K2Cu2CrTe4 (C2/m) by HSE06 => net spin moment 0.32 μB/atom
D03 Fe$_3$Al, +1.5% uniaxial strain along [110], other dimensions held by HSEsol => net spin moment 2.00 μB/atom; vs observed: unstrained Fe3Al (Fm-3m): saturation moment per atom 1.3 μB
tetragonal BaLa$_2$MnS$_5$ (I4/mcm, #140), spins alternating (101) planes by r²SCAN => net spin moment 0.00 μB/atom
cubic Gd$_3$Ga$_5$O$_{12}$ (Ia$\bar{3}$d, #230) by HSE12s => net spin moment 1.05 μB/atom
orthorhombic FeCuNi$_3$ (Imm2, #44) by PBEsol => net spin moment 0.83 μB/atom
orthorhombic CrRu$_3$Al$_2$ (Cmmm, #65) by PBEsol => net spin moment 0.12 μB/atom
tetragonal MnZn$_2$ (P4/mmm, #123) by r²SCAN (remark: not the ground state) => net spin moment 1.14 μB/atom
tetragonal Mn$_5$Te$_4$ (I4/m, #87), spins alternating (001) planes by PBEsol => net spin moment 0.00 μB/atom